DFT results

DFT (r2SCAN) run on ZrTa(PO4)3 (R3c) finished: electron mass (in the ab plane) = 4.0 m_e, electron mass (along c) = 3.3 m_e